Calculations on rhombohedral AlYTe$_{3}$ in R3m, rhombohedral with optB86b-vdW yield a net magnetic moment of 0.00 μB per atom.